Ba2SrS3 in No. 164, (10-10) slab, film thickness 15.2 Å / AM05 / EA: 1.5 eV